Simulation summary

Formula & Symmetry & Method & Remark & net spin moment [Bohr magnetons per atom] \\
\hline
CrW2O6 & Cm & r2SCAN+U & - & 0.67 \\
NpGe$_{2}$ & C2/c, monoclinic & DFT (r2SCAN) & - & 0.00 \\
Hg$_{3}$S$_{2}$Cl$_{2}$ & C2/m, monoclinic & DFT (r2SCAN) & - & 0.00 \\
SnPtSc$_{2}$ & Pmn2$_{1}$, orthorhombic & DFT (r2SCAN) & - & 0.00 \\
BaB$_{2}$O$_{3}$F$_{2}$ & P6$_{3}$cm, hexagonal & DFT (r2SCAN) & - & 0.00 \\
molybdenum oxytrichloride & P$\bar{4}$2$_{1}$m, tetragonal & r2SCAN+U+rVV10 & the magnetic order is undecided & 0.00 \\
Be$_{2}$RbF$_{5}$ & P321, trigonal & hybrid DFT (HSE06) & - & 0.00 \\
lithium hexahydroxoplatinate(IV) & P$\bar{3}$, trigonal & r2SCAN+rVV10 & - & 0.00 \\